Crystal & Space group & System & Method & Result \\
\hline
Mg4CdZnO6 & No. 164 & +2% strain applied along the [11-20] axis & PBEsol & a-axis length 3.041 Å; unit-cell parameter c 14.97 Å; mass density 5.075 g/cm³; ⟨d_NN⟩ 2.118 Å; minimum distance from O to its nearest neighbors 2.089 Å; longest O bond length in the first coordination shell 2.333 Å \\
CrMoCN & No. 156 & +1% biaxial strain parallel to (0001) & PBEsol & a-axis length 3.003 Å; unit-cell parameter c 5.630 Å; mass density 6.570 g/cm³; ⟨d_NN⟩ 1.869 Å; minimum distance from Cr to its nearest neighbors 1.810 Å; longest Cr bond length in the first coordination shell 1.890 Å \\